First-principles data

B–N bond scission in B(OH)2-NHSiH3, a molecular model of SiBN, via acidic hydrolysis with H3O⁺ in water, associative attack at 1 molar etchant, with 3 more water molecules included explicitly
functional: ωB97M-V/SMD//B3LYP-D4
remark: this method missed its lab check; the change with temperature is unreliable
activation free energy at 80 °C (largest rise from the reactants or any earlier minimum): 58.4 kJ/mol
log10(k_Eyring/s⁻¹) per bond at 80 °C with 1 mol/L etchant: 4.2
activation free energy at 160 °C (largest rise from the reactants or any earlier minimum): 72.8 kJ/mol
log10(k_Eyring/s⁻¹) per bond at 160 °C with 1 mol/L etchant: 4.2

aqueous reaction of OH⁻ and N(CH3)4⁺ with Si(NH2)3-N(SiH3)2 (a model cluster for Si3N4) that breaks the Si–N bond, associative route in 1 M pre-associated etchant with 3 extra explicit solvent waters
functional: ωB97M-V/SMD//B3LYP-D4
remark: this method missed its lab check; the change with temperature is unreliable; ωB97M-V's Si-N barriers are far below those from measured etch rates
activation free energy at 80 °C (largest rise from the reactants or any earlier minimum): 69.1 kJ/mol
decadic logarithm of the Eyring–Polanyi rate per bond in s⁻¹ at 80 °C with the pre-formed etchant complex at 1 mol dm⁻³: 2.6

Zr(OH)3–OZr(OH)3 + H2O (aqueous Zr–O cleavage assisted by NH3, ZrO2 cluster model), 3 additional explicit water molecules, 1 M etchant, hydrolysis
functional: ωB97M-V/SMD//B3LYP-D4
remark: this method missed its lab check; the change with temperature is unreliable; rough, as its top isn't a saddle; the metal has fewer neighbors than in many solids, so may react far more easily than its film; the metal may hold too few waters; ωB97M-V's barriers on metals are below measured ones; forms with a further bridge, which can be much lower, were left out
activation free energy at 80 °C (largest rise from the reactants or any earlier minimum): 50.3 kJ/mol
log10(k_Eyring/s⁻¹) per bond at 80 °C with 1 mol/L etchant: 5.4

wet-chemical Ge-Si bond oxidation in SiGe (GeH2(SiH3)-SiH3 cluster) by aqueous H2O2 containing HF, 3 more explicit waters, c(etchant) = 1 mol/L, etchant preassembled, oxidation in one step
functional: ωB97M-V/SMD//B3LYP-D4
remark: this method missed its lab check; the change with temperature is unreliable; ωB97M-V's barriers for Ge and SiGe are far above those from measured etch rates
activation free energy at 80 °C (largest rise from the reactants or any earlier minimum): 128.0 kJ/mol
decadic logarithm of the Eyring–Polanyi rate per bond in s⁻¹ at 80 °C with the pre-formed etchant complex at 1 mol dm⁻³: -6.1

the aqueous cleavage of the Si-H bond of Si(SiH3)3-H (a cluster model of silicon) by HF2⁻, 3 further explicit waters, etchant at 1 mol/L, associative path
functional: ωB97M-V/SMD//B3LYP-D4
remark: this method missed its lab check; the change with temperature is unreliable
activation free energy at 80 °C (largest rise from the reactants or any earlier minimum): 91.3 kJ/mol
log10(k_Eyring/s⁻¹) per bond at 80 °C with 1 mol/L etchant: -0.6

hydrolytic scission of the Si–O linkage of SiF3-OSi(NH2)3, a molecular model of silicon oxynitride, facilitated by H3PO4 in aqueous medium, associative attack at 1 molar etchant, with 3 more water molecules included explicitly
functional: ωB97M-V/SMD//B3LYP-D4
remark: this method missed its lab check; the change with temperature is unreliable
activation free energy at 80 °C (largest rise from the reactants or any earlier minimum): 34.0 kJ/mol
log10(k_Eyring/s⁻¹) per bond at 80 °C with 1 mol/L etchant: 7.8
activation free energy at 160 °C (largest rise from the reactants or any earlier minimum): 42.0 kJ/mol
log10(k_Eyring/s⁻¹) per bond at 160 °C with 1 mol/L etchant: 7.9

aqueous oxidation of the Si-Si bond of SiH2(OH)-Si(SiH3)2GeH3 (a cluster model of SiGe) by peracetic acid, 1 M etchant, +3 explicit H2O, multi-step oxidation
functional: ωB97M-V/SMD//B3LYP-D4
remark: this method missed its lab check; the change with temperature is unreliable
activation free energy at 80 °C (largest rise from the reactants or any earlier minimum): 91.3 kJ/mol
log10(k_Eyring/s⁻¹) per bond at 80 °C with 1 mol/L etchant: -0.6

aqueous-phase hydrolysis of the Ga-P linkage by water in the Ga(OH)2(H2O)-PH2 cluster representing GaP, microsolvated by 2 additional waters, hydrolysis in pure water
functional: ωB97M-V/SMD//B3LYP-D4
remark: this method missed its lab check; the change with temperature is unreliable; the metal has fewer neighbors than in many solids, so may react far more easily than its film; the metal may hold too few waters; ωB97M-V's barriers on metals are below measured ones
activation free energy at 80 °C (largest rise from the reactants or any earlier minimum): 79.9 kJ/mol
log10(k_Eyring/s⁻¹) per bond at 80 °C in pure water: 1.0
activation free energy at 160 °C (largest rise from the reactants or any earlier minimum): 95.1 kJ/mol
log10(k_Eyring/s⁻¹) per bond at 160 °C in pure water: 1.5